r²SCAN run on ScFe10Si2 (Immm) finished: shear modulus = 87.0 GPa, Young's modulus = 218 GPa, Poisson ratio = 0.26, density = 6.74 g/cm³, hydrostatic bulk modulus = 149 GPa, universal anisotropy index = 0.12